Computed values

1. (111)-oriented tetragonal W3B2 surface (P4/mbm, no. 127): DFT (r2SCAN) vacuum work function 5.0 eV
2. orthorhombic BaO3 (Aea2, no. 41): AMSET (on r2SCAN's bands) electron mobility in the photodiode 2.8 cm² V⁻¹ s⁻¹, hole drift mobility in the photodiode 1.0 cm² V⁻¹ s⁻¹
3. rhombohedral Sc2SiTe (R-3m, no. 166): Boltzmann equation in r2SCAN (remark: without scattering by electrons; metallic, and in good metals electrons carry most of the heat; the lattice part leaves out scattering by electrons, so may be too high) electronic thermal conductivity at 300 K from the Wiedemann–Franz law (r2SCAN) 34.00 W/mK, lattice thermal conductivity anisotropy ratio κ_max/κ_min at 300 K (BTE, r2SCAN) 1.03, κ_lat along the lowest-conductivity axis (T = 300 K, r²SCAN) 8.70 W/mK, Tr(κ_L)/3 at 300 K from DFT (r2SCAN) and the Boltzmann transport equation 8.94 W/mK
4. CrAsO4 (Pnma), (110) surface: r2SCAN+U surface energy γ 1.1 J m⁻²
5. ilmenite-type ZnMnO3: Boltzmann equation in the hybrid HSE06 (remark: without scattering by spins) lattice thermal conductivity anisotropy κ_max/κ_min at 300 K (HSE06) 1.71, HSE06 lattice thermal conductivity along the least conductive direction at 300 K 6.69 W/mK, mean phonon thermal conductivity at 300 K from Boltzmann transport with the HSE06 hybrid functional 9.87 W/mK
6. monoclinic Sc6N5 (C2/m, no. 12): DFT (r2SCAN) r2SCAN-calculated λ × mean-squared phonon energy 467 meV², electron-phonon-coupling-weighted log-average phonon energy 45.8 meV
7. tetragonal LaCoGe (P4/nmm, no. 129): r2SCAN, from the optical spectrum plasma frequency of the Drude term 1.71 eV
8. (100)-oriented orthorhombic KCuS surface (Pnma, no. 62): DFT (r2SCAN) surface energy γ 0.2 J m⁻²
9. orthorhombic Zn2AlO2N (Cmc2_1, no. 36): a photodiode's simulation (drift-diffusion, with HSE06's gap and AMSET on r2SCAN's bands) bandwidth-efficiency product 0.00 GHz, quantum efficiency at a wavelength of 405 nm 0.00 %
10. rhombohedral V6Mo (R-3, no. 148): DFT (PBEsol) ρ_ph(300 K) along the most conductive axis 25.66 μΩ-cm, ratio of the largest to the smallest principal resistivity 1.06, resistivity due to phonon scattering at 77 K, calculated with Ziman's formula 3.02 μΩ-cm, temperature coefficient of the phonon-limited resistivity at 300 K 0.380 % per K, Drude relaxation time at 300 K 5.0 fs, ħω_p (PBEsol) 6.11 eV
11. orthorhombic HfZr2N4 (Cmcm, no. 63): r2SCAN+rVV10 volume 12 Å³ per atom
12. Ca3MnO4 (C2/m): DFT (r2SCAN) net magnetic moment μ 0.0 μ_B/atom
13. (101)-oriented tetragonal ZrMoAl6 surface (P4/mmm, no. 123): DFT (r2SCAN) vacuum work function 4.3 eV
14. cubic BaZrO3 (Pm-3m): Meep, on r2SCAN with the gap of HSE06 flat-lens zone efficiency at λ = 365 nm 66.3 %
15. tetragonal Ag3Hg2In3Te8 (P-4, no. 81): r2SCANh calculated direct band gap 0.73 eV, density 6.34 g/cc, E_compound − E_competing phases 2 meV atom⁻¹
16. tetragonal Sc5Co4Ag (P4/mmm, no. 123), without spin polarization: DFT (r2SCAN) density 5.94 g/cc, crystal binding energy relative to isolated atoms 4.43 eV per atom, density of states at the Fermi energy 0.468 per eV per atom